Simulation summary

r2SCAN+rVV10 run on tetragonal SiS2 in I-42d finished: formation energy = -0.75 eV per atom; vs experiment: SiS2 (Ibam): formation enthalpy -250.6 kJ/mol, or -0.8658 eV/atom (298 K)